{"formula": "orthorhombic Nb₂O₅(010) slab", "sg": "#59", "case": "thickness t = 6.4 Å", "xc": "r2SCAN", "computed direct gap Eg,dir [eV]": 3.254, "lab value": "bulk Nb2O5 (orthorhombic, Pbam): band gap 3.5 eV"}
{"formula": "monoclinic Hg₂ZnCd₉S₁₂", "sg": "#8", "xc": "PBEsol", "volume [Å³ per atom]": 24.4}
{"formula": "monoclinic ordered CsSn₂Cl₂.₅Br₂.₅", "sg": "#8", "xc": "LDA", "E_form [eV atom⁻¹]": -1.42}
{"formula": "trigonal WTaS₃Te", "sg": "#156", "case": "nitrogen-for-sulfur substitution (N_{S}) (site 3 of 3), N doping level: 3.7%", "xc": "PBE+D3(BJ)", "a-axis length [angstrom]": 3.305, "lattice constant c [angstrom]": 12.38, "average bond length at the dopant site (3 nearest neighbors) [angstrom]": 2.043, "atomic volume change ΔΩ/Ω0 [%]": -0.253}